Computed values

According to DFT (r2SCAN), Co_Ti in anatase (TiO2) (total magnetization (μB): 3 for q = +2, 2 for q = +1, metastable minimum for q = +2) (remark: the same atoms are lower as another defect; the host also self-traps holes; such energies were too low in their lab check) has a vertical photoionization energy for hole emission from charge state +2 of 0.79 eV.
At the r²SCAN molecular dynamics level, one impact of a neutral 15 eV Ar atom on initially bare Si(100), with buckled dimers (p(2×2)), after adding 13.5 F per nm² (incident along the normal, aimed at a point 0.1 Å from the highest Si atom, on a line that passes 1.30 Å from F 0.8 Å above the top and 1.50 Å from F 0.6 Å above the top, slab at 0 K) (remark: not checked against measurements; the total energy wasn't well conserved; one trajectory, not a mean) shows a final translational energy E_f of scattered Ar of 1.85 eV and a reflected Ar energy as a percentage of its incident energy of 12.3 %.
According to transition-state theory on r²SCAN+rVV10, a lone Zn ad-atom directly on MgO(100), with no layer in between (remark: this method missed its lab check on barriers; the prefactor is assumed, and may be tenfold off; only a scale, as the barrier is under 3 kT) has a per-path rate constant for hopping in the lowest-barrier direction at 25 °C of 5.8e+11 s⁻¹, a per-path rate constant for hopping in the lowest-barrier direction at 100 °C of 1.2e+12 s⁻¹, a per-path rate constant for hopping in the lowest-barrier direction at 250 °C of 2.8e+12 s⁻¹ and a per-path rate constant for hopping in the lowest-barrier direction at 400 °C of 4.9e+12 s⁻¹.
At the r²SCAN+rVV10 level, the reaction Li* + THF(g) → Li(THF)* at a top Li atom (originally bonded to 5 F) on LiF surface with (100) orientation (periodic surface cell, 1.18 nm² in area) (remark: not checked against measurements) shows an energy of reaction for ligand uptake of -0.55 eV.